| crystal | symmetry | case | theory | remark | result |
|---|---|---|---|---|---|
| Zr2As2ClBr | - | 2D sheet | PBEsol | doubtful | E_vac − E_VBM 5.06 eV |
| MgZnO2 | I-42d, tetragonal | -1% (100) biaxial strain | MACE-MPA-0 (machine-learned potential) | - | E_strain 0.857 meV/atom; mean in-plane normal stress in the tension-positive convention -1.132 GPa |
| K2Bi2Fe2O7 | P-3m1, trigonal | - | PBE+U | - | largest local magnetic moment (spin contribution) 4.180 Bohr magnetons |
| ZrTa4C5 | R-3m, rhombohedral | - | PET-MAD-S 1.6 (machine-learned potential) | - | formation energy from the elements -0.81 eV atom⁻¹ |